Computed values

BiInAg(100) slab in Immm, d_slab = 8.3 Å
functional: r²SCAN
work function Φ: 4.1 eV

Au8Pd(110) slab in I4/mmm, d_slab = 6.1 Å
functional: HSE
work function Φ: 5.0 eV

Zn3Sb2(100) slab in P-1, d_slab = 16.9 Å
functional: GGA-PBEsol
γ_surf: 0.4 J m-2

ScGdO3(001) slab in P2_1/m, d_slab = 12.0 Å
functional: HSE12s
calculated bandgap energy: 5.0 eV

Al3NP2 in P3m1, neutral P vacancy (site 1 of 4), 48 atoms per supercell
functional: LAK
remark: doubtful
net magnetic moment of the simulation cell (spin only): 0.498 μB
highest spin moment of any atom: 0.029 μB

NaCl-type SnSe, neutral Sn-on-Se antisite, 32 atoms per supercell
functional: r²SCAN
mean radial displacement of the defect's first coordination shell (positive outward): 0.022 Å
maximum host-atom displacement: 0.022 Å

Zr2WTi2C5 in R-3m
functional: HSE
density of states N(E) averaged over approximately EF ± 0.4 eV: 0.171 states/eV per atom

ordered RbNa0.5Li0.5Te in P-4m2, Br substitutional on Te, 1 in every 8 substituted
functional: r²SCAN
c lattice constant: 8.335 Å
mean dopant-site bond length (CN = 4): 3.317 Å
relative change in mean atomic volume: 2.252 %